Calculated properties

MnPt$_{8}$ in I4/mmm, no. 139 was studied in r2SCAN+rVV10, where its atomic volume equals 15.0 A^3/atom.
Rb$_{3}$Sc$_{3}$Te$_{4}$Se$_{2}$ in C2/m, no. 12 was studied in LDA (remark: doubtful), where its m$_{e}$* equals 0.67 mₑ.